compound & functional & remark & result \\
\hline
SrAg5(0001) [P6/mmm]/AlAsO4(0001) [P3_121] & r2SCAN+rVV10 & this method failed a lab check: work of separation & interfacial work of separation 1.80 J/m2 \\
ZrO2(110) [Fm-3m] contacted by Ni2Si(001) [Pnma], lattice match 2 & r2SCAN+rVV10 with HSE06 band edges & this method failed a lab check: a barrier's change between two metals on one substrate & ΦBn 1.06 eV; ΦBp 3.93 eV \\
film of Sb2Se3(100) [Pnma] on Cu3VSe4(110) [P-43m] & r2SCAN+rVV10 with HSE06 band edges & - & valence band offset (Sb2Se3 relative to Cu3VSe4) -0.754 eV; conduction band offset (Sb2Se3 relative to Cu3VSe4) -1.11 eV \\
Al(100) [Fm-3m]/InVO4(011) [Cmcm] & r2SCAN+rVV10 & this method failed a lab check: work of separation & interfacial work of separation 1.77 J/m2 \\
V/CdZnTe2(110) Schottky contact & r2SCAN with HSE06 band edges & this method failed a lab check: a barrier's change between two contacts on one III–V crystal; this method failed a lab check: a barrier's change between two nitrides or other such compounds on Si or Ge & ΦBn 0.274 eV; ΦBp 1.20 eV \\
film of MoS2(0001) [P6_3/mmc] on CaAgP(10-10) [P-62m] & r2SCAN+rVV10 with HSE06 band edges & - & valence band offset (MoS2 relative to CaAgP) -1.23 eV; conduction band offset (MoS2 relative to CaAgP) 0.0717 eV \\
R-3m Ba3Nb2O8(01-12) on Pm-3m BaSnO3(110) & r2SCAN+rVV10 & - & interfacial work of separation 1.54 J/m2; d_min (film–substrate) 2.04 angstrom; interface dipole potential step ΔV -0.689 eV \\
BL TaRuS4 & r2SCAN+rVV10 & - & interfacial normal stiffness 86.6 GPa/nm; interlayer shear force constant per unit area 21.4 GPa/nm; gap between the layers' outermost nuclei 2.52 angstrom \\